Task: estimate the r2SCAN result for the rubidium platinum sulfide RbPt2S3 [#166].
Answer: average Rb vibrational frequency ω_av 63 cm^-1, average Pt vibrational frequency ω_av 129 cm^-1 and average S vibrational frequency ω_av 296 cm^-1